compound  case  functional  remark  isotropic ¹⁹F hyperfine coupling constant [MHz]  axial component b of the fluorine-19 hyperfine interaction (A∥ = a_iso + 2b) [MHz]
α-quartz silica  Mg(Si)-F(O) pair, charge 0, spin 1/2, about C1 symmetry, nucleus: F with 1 Si at 1.63 Å and 1 Mg at 1.95 Å, part of the defect, 2.98 Å from the atom with the most spin  PBEsol on HSE06 geometries  HSE06, which gave the structure, may spread the hole too far; in a test radical the isotropic part was over 25% off the all-electron value  -3.52  1.58